{"formula": "B1 CaS", "case": "at 3 GPa", "xc": "DFT-PBEsol", "mean lattice thermal conductivity at 300 K [W/(m K)]": 38.47, "mean lattice thermal conductivity at 300 K with a single isotope of each element [W/(m K)]": 41.67}
{"formula": "aluminum arsenide (AlAs)", "xc": "DFT-PBEsol", "mean lattice thermal conductivity at 300 K [W/(m K)]": 72.61, "mean lattice thermal conductivity at 300 K with a single isotope of each element [W/(m K)]": 72.61, "experiment": "thermal conductivity = 0.91 W/(cm K) (zincblende, 300 K)"}
{"formula": "delafossite CuInO₂", "xc": "PET-MAD-S 1.6 (machine-learned potential)", "mean lattice thermal conductivity at 300 K [W/(m K)]": 18.87, "lattice thermal conductivity across the c axis at 300 K [W/(m K)]": 15.50, "lattice thermal conductivity along the c axis at 300 K [W/(m K)]": 25.59, "mean lattice thermal conductivity at 300 K with a single isotope of each element [W/(m K)]": 19.25}
{"formula": "ordered Ga₀.₂₅Al₀.₇₅N", "sg": "I4̄2m", "xc": "PET-OMat-S (machine-learned potential)", "mean lattice thermal conductivity at 300 K [W/(m K)]": 87.34, "lattice thermal conductivity across the c axis at 300 K [W/(m K)]": 89.04, "lattice thermal conductivity along the c axis at 300 K [W/(m K)]": 83.95, "mean lattice thermal conductivity at 300 K with a single isotope of each element [W/(m K)]": 91.40}